Simulation summary

| Crystal | Space group | Case | Method | net magnetic moment of the defect with charge +1 [μ_B] |
|---|---|---|---|---|
| bixbyite indium(III) oxide | Ia-3, No. 206 | Ge(In) | HSE06 hybrid DFT | 0 |